Computed values

When AgCl (chlorargyrite, Fm-3m) is measured, the formation enthalpy is -127.1 kJ/mol (298.15 K). Calculations on silver chloride in Pm-3m, no. 221 with r2SCAN+rVV10 yield a heat of formation of -0.57 eV atom⁻¹.
With r²SCAN, we obtain for PmPt2B2C in I4/mmm, no. 139 a heat of formation of -0.70 eV atom⁻¹.
Calculations on Tm8SiP6 in Fm-3m, no. 225 with r²SCAN yield a heat of formation of -1.55 eV atom⁻¹.
When HfO2 (monoclinic, P21/c) is measured, the formation enthalpy is -3.9547 eV/atom (298 K). With r²SCAN, we obtain for cubic HfO2 in Fm-3m a heat of formation of -3.76 eV atom⁻¹.
Calculations on Ti5WO13 in P-1 with HSE06 yield a heat of formation of -2.94 eV atom⁻¹.
Calculations on GaGe in F-43m, no. 216 with r²SCAN yield a heat of formation of 0.18 eV atom⁻¹.
Calculations on Hg2In3 in I-43d, no. 220 with r²SCAN yield a heat of formation of 0.04 eV atom⁻¹.
Calculations on LaAlN2 in C2/c, no. 15 with HSE06 yield a heat of formation of -1.42 eV atom⁻¹.